Calculated properties

LDA run on ordered WTe₁.₅S₀.₅ (#8) (remark: doubtful: it includes the strain energy of another functional's geometry) finished: mixing enthalpy with respect to P63/mmc WS₂ and P63/mmc WTe₂ = 28.48 meV atom⁻¹